Simulation summary

At the rev-vdW-DF2 level, the transition state for diffusion of N into the Al-terminated θ-CuAl2(001) surface (end states: most stable surface site and most stable subsurface site down to 2.15 Å, moving atom: the most weakly adsorbed of 7 N per cell (9.6 nm⁻²), others remain adsorbed) (remark: the layer reconstructs the surface, and other reconstructions may be lower; a whole plane shifted sideways, so it may depend on the slab's size) shows a N z-coordinate relative to the top atoms of the clean slab (positive towards vacuum) of -0.55 angstrom, a nearest-neighbor N–N distance between this atom and the rest of the layer of 2.73 angstrom and a net Bader charge of N of -2.09 e.
According to r2SCAN+rVV10, the reaction O-VOCl2* + H → O-VOCl* + HCl (ligand's removal by a hydrogen atom; following O-H* + VOCl3 → O-VOCl2* + HCl; the grafted V is bonded to one O of the surface) on α-cristobalite SiO2(101) with 4.9 single silanols per nm² (1.63 nm² cell) (remark: not checked against measurements) has a forward reaction barrier from the adsorbed state of 0.02 eV, an energy of the transition state above the separated reactants of -0.02 eV, an energy barrier of the reverse surface reaction, from adsorbed products of 1.78 eV and an overall energy barrier including desorption (largest rise from any state to a later one) of 0.39 eV.
According to HSE06 ΔSCF on r2SCAN+rVV10 geometries, a Br atom (bonded to 2 Hf of the surface) of reacted SiBr4 (split into Br3Si (on Hf and O) and Br (on Hf)) on bare, unpassivated (-111) surface of the monoclinic polymorph of HfO2 (coverage = 0.76/nm2) (remark: its lab check passed, but had no case like this; other products may be lower) has a Br 3d5/2 core-level binding energy (CLBE, from the surface's pre-adsorption vacuum level, aligned to one measured peak) of 73.55 eV.
According to HSE, interstitial Ta in alpha-Al2O3 (R-3c) (charge +1, spin 1, about S6 symmetry, nucleus: Al with 6 O at 1.79 to 2.23 Å, 2.3 Å from the atom with the most spin, mean of 2 alike) (remark: the isotropic part lacks core polarization) has a principal ²⁷Al hyperfine coupling of smallest magnitude of -26.8 MHz, an intermediate-magnitude principal component of A(²⁷Al) of -27.7 MHz and a principal ²⁷Al hyperfine coupling of largest magnitude of -27.7 MHz.
According to HSE06-D3(BJ)//r2SCAN+rVV10, the reaction Ca* + 2 F* + SiH4(g) → Ca vacancy + CaHF(g) + SiH3F(g) at a top Ca atom (originally bonded to 7 F) on CaF2(111) (surface unit cell of 1.52 nm²) (remark: r2SCAN+rVV10 missed its lab check on which materials etch) has an overall reaction energy per removed atom of 7.55 eV.
According to PBEsol on HSE06 geometries, Au incorporated on the Si sublattice (AuSi) in beta-SiC (3C polytype, charge 0, spin 3/2, about Td symmetry, nucleus: Si with 4 C at 1.88 to 1.89 Å, 5.34 Å from the atom with the most spin, mean of 12 alike) has a net spin within the atom's Voronoi cell of 0.001 electrons.
At the r2SCAN+rVV10 level, the reaction Hf-O + H2 → Hf-H + H-O of one molecule with one Hf-O bond in Hf2Si2O5N2 (amorphous) (arithmetic mean across 3 typical bonds) (remark: this method missed its lab check on reaction energies; a learned potential made the glass; the search is unsure in glasses with a metal; at some sites the attacked bond doesn't fully break; at some sites the search may have missed a lower form) shows an overall reaction energy from the free gas molecule and guest-free glass to the product (negative if downhill) of 1.74 eV.
At the HSE06 ΔSCF on r2SCAN+rVV10 geometries level, a C atom (in C4H12NSi; bonded to 2 H, N and C; one of 2 alike) of the adsorbed product of the step Si-H* + SiH2(NEt2)2 → Si-SiH2(NEt2)* + HNEt2 on Si0.5Ge0.5(100)-(2×1):H with one H per dimer atom (coverage = 0.82/nm2) (remark: not checked against measurements; one random arrangement of the alloy; the product may have lower forms) shows a C 1s XPS binding-energy shift from gaseous BDEAS C bonded to 2 H, N and C of -0.69 eV.
At the ωB97X-D3(BJ) level, the transition state of the gas-phase ligand exchange Al(CH3)2Cl + SiH(CH3)3 → AlH(CH3)Cl + Si(CH3)4 (singlet path) shows an Al-C distance (breaking bond) of 2.02 angstrom, an Al-C Mayer bond order (breaking bond) of 0.75, a Si-H distance (breaking bond) of 1.72 angstrom, a Si-H Mayer bond order (breaking bond) of 0.41, a r(Al–H) for the bond being formed of 1.64 angstrom and a Mayer bond order (MBO) of the Al–H bond being formed of 0.48.
According to HSE, a Si vacancy containing extra H near the interface of amorphous SiO2 on amorphous InGaZnO4 (1.8 Å into the a-SiO2 from interface 1) (remark: one site in one model; includes a wider rearrangement of the stack; not checked against measurements) has an E_reaction (passivation, H2 reservoir) at E_F = E_midgap of amorphous InGaZnO4, negative for exothermic of -3.10 eV.
According to HSE06 on r2SCAN geometries, a Zn atom (bonded to 4 O; 3.23 Å from the defect) at an O vacancy holding one H (charge -1; as H on metal; the missing O was bonded to 1 Ga and 3 Zn; nearest metals Zn at 1.6 Å, Zn at 2.2 Å, Zn at 2.2 Å, Ga at 2.3 Å and Zn at 3.3 Å) in non-crystalline Ga-Zn oxide of metal composition Ga:Zn = 1:5 (remark: such values missed their lab check; a learned potential made the glass; it may ionize in a larger cell; metals trap two of the electrons, and in HSE06 such forms are almost never as stable as charge +1) has a ⁶⁷Zn quadrupole coupling constant (C_Q) of 17.5 MHz.
According to rev-vdW-DF2, an ordered monolayer of the amine C6H7N (R-NH2 → RNH2*, R = phenyl) on bare Al(111) (4.84 molecules per nm², 2 per cell) (remark: not checked against measurements; a thicker slab binds a little more weakly; not every molecule is bonded to the surface) has a ΔE_rxn per molecule (vs uncoated surface + gas, negative if favourable) of -0.80 eV and a grafting energy per unit area from the vapour onto the ungrafted surface (negative = favourable) of -3.9 eV/nm².
At the RPBE-D3//r2SCAN+rVV10 level, N2H4 on hydroxylated w-ZnO(0001) with 5.6 bridge-bonded OH per nm² (intact molecule, surface coverage 0.92 nm^-2) (remark: not checked against measurements; the slab has an unscreened polarization field; a bond of the surface opens) shows an adsorption energy (negative if bound) of -1.78 eV.
At the r²SCAN level, N on O's site in rutile GeO2 (P42/mnm) (charge -1, C2v symmetry, local vibrational mode: the only one) (remark: its lab check passed, but had no case like this) shows a harmonic frequency ω of 1000 1/cm, a harmonic vibrational frequency with the defect's ¹⁴N replaced by ¹⁵N of 972 1/cm and a harmonic LVM frequency (one oxygen close to the defect as ¹⁸O instead of ¹⁶O) of 996 1/cm.
According to r2SCAN+rVV10, a neutral Sb atom on P's site in clean InP (111)A substrate with the (2×2) surface structure (surface cell area 1.80 nm²) has a mean length of the Sb atom's bonds to the host (in the second atomic layer (a fourfold site)) of 2.83 Å, a mean length of the Sb atom's bonds to the host (in the second atomic layer (a threefold site)) of 2.81 Å, a ⟨d(Sb–host)⟩, layer 4 of 2.78 angstrom and an average Sb–host bond length for Sb in the sixth atomic layer of 2.75 angstrom.
At the RPBE//rev-vdW-DF2 level, the reaction Co(Me-amd)2(g) + 6 SiH2Cl2(g) → CoSi2(s) + 4 SiHCl3(g) + 2 C2H2(g) + 4 HCN(g) + 9 H2(g) (Me-amd: N,N'-dimethylacetamidinate) (remark: this method missed its lab check, putting depositions too far uphill) shows an E_elec(products) − E_elec(reactants) of 8.36 eV, a reaction free energy at 200 °C with each gas at 1 bar of -0.59 eV, a reaction free energy at 300 °C with each gas at 1 bar of -2.10 eV and a reaction free energy at 400 °C with each gas at 1 bar of -3.64 eV.
At the r²SCAN level, cubic ZnS (F-43m) with Br on 1.56% of the S sites (4.0×10²⁰ cm⁻³) (periodic array of neutral dopants, at the undoped r2SCAN lattice) (remark: the same calculation in HSE06 missed its lab check) shows a SOC-induced change in the optical effective mass (undoped host, rigid-band approximation, same electron concentration) of 0.0 %.
According to HSE, extra O atom at an interstitial site near the amorphous Al2O3/amorphous InGa3Zn2O8 interface (interface 1, depth 5.4 Å into a-Al2O3, CN(Al) = 1 and CN(O) = 1 for charge 0, CN(Al) = 3 for charge -2) (remark: one site in one model; a metastable level; this method missed its lab check; includes rebonding) has an offset ΔQ of the potential energy minima in the configuration coordinate diagram, 0/-1 of 7.2 amu^½ Å.
At the r2SCAN+rVV10 level, the reaction Hf-O + HCl → Hf-Cl + H-O of one molecule with one Hf-O bond in HfAl2O5 (amorphous) (single typical site, bond length 2.27 Å, first shell of target Hf: 7 O, of leaving O: 3 Al and 1 Hf, angles to the bond at O: 79°, 100°, 125°) (remark: a learned potential made the glass; other bonds change too; the molecule falls apart with no barrier) shows a change in zero-point energy on reaction (from the free molecule and the empty glass) of 0.19 eV.
At the r2SCAN+rVV10 level, the reaction Ge-Ge + HF → Ge-F + H-Ge of one molecule with one Ge-Ge bond in GeSe (amorphous) (one typical bond, r = 2.5 Å, attacked Ge with CN_Se = 2 and CN_Ge = 2, leaving Ge with CN_Se = 2 and CN_Ge = 2, leaving-atom angles to the bond 92°/99°/144°) (remark: a learned potential made the glass) shows a ZPE correction to the energy of the reactant complex (relative to the isolated molecule and pristine glass) of 0.04 eV, a ZPE correction to the barrier measured from the separated reactants (free gas and empty glass) of -0.05 eV and a change in zero-point energy on reaction (from the free molecule and the empty glass) of 0.00 eV.
According to PBEsol on HSE06 geometries, Ca incorporated on the Al sublattice neighboring B incorporated on the Al sublattice (CaAl–BAl) in wurtzite AlN (charge 0, spin 1/2, about Cs symmetry, nucleus: Al with 4 N at 1.87 to 1.92 Å, 1.92 Å from the atom with the most spin) (remark: the isotropic part lacks core polarization) has a ²⁷Al Fermi contact coupling A_iso of -20.4 MHz and a ²⁷Al anisotropic hyperfine constant b (A∥ = a + 2b) of 0.92 MHz.
At the DD-RSH-CAM level, interstitial Cl in MgZnO2 (Pmc21) (an ordered alloy) (remark: a lower state may be missing; the host's gap may be too wide; the guest may have taken a host atom's site; this method missed its lab check) shows a trap level E_t − E_v (1+/1-) of 3.96 eV and a trap depth E_c − E_t (1+/1-) of 1.77 eV.
According to HSE, an O-site vacancy (VO) in zircon (ZrSiO4) (total magnetic moment 1 μB for q = -1 and 0 μB for q = -2, metastable configuration at q = -1) (remark: the spin is unsure) has a generalized coordinate change ΔQ, charge states -1/-2 of 2.66 amu^½ Å and a largest atom displacement on changing charge state, -1/-2 of 0.25 angstrom.
According to LAK ΔSCF on r2SCAN geometries, an O atom (neighbours Ga at 1.84 Å (which has 4 O), Ga at 1.86 Å (4 O), Zn at 1.95 Å (4 O)) in amorphous Ga-Zn oxide (Ga:Zn = 1:1) (defect-free, quenched sample 6) (remark: not checked against measurements; a learned potential made the glass) has a core-electron binding energy shift ΔCEBE of O 1s from the O mean in the defect-free film of 0.42 eV.